Simulation summary

We ran PET-OMat-S (machine-learned potential) on WMoCuAl5 (P4/mmm) and found that its C44 is 98.71 GPa, its ν_VRH is 0.217, its longitudinal wave speed cL in a polycrystal is 6.433 km s⁻¹, its transverse sound velocity vt of the polycrystalline aggregate is 3.869 km s⁻¹ and its elastic-constant Debye temperature TD is 519.2 K.
We ran PET-OMat-S (machine-learned potential) on TiTaAl2 (I4/mmm) and found that its C44 is 125.0 GPa and its ν_VRH is 0.279.
We ran PET-OMAD-S (machine-learned potential) on Pt2Al3 (P-3m1) and found that its C44 is 78.49 GPa, its ν_VRH is 0.283, its longitudinal wave speed cL in a polycrystal is 5.075 km s⁻¹, its transverse sound velocity vt of the polycrystalline aggregate is 2.791 km s⁻¹ and its elastic-constant Debye temperature TD is 368.7 K.
When AgAlTe2 (I-42d) is calculated with PET-OMAD-S (machine-learned potential), the C44 is 22.29 GPa, the ν_VRH is 0.346, the longitudinal wave speed cL in a polycrystal is 3.582 km s⁻¹, the transverse sound velocity vt of the polycrystalline aggregate is 1.739 km s⁻¹ and the elastic-constant Debye temperature TD is 187.2 K.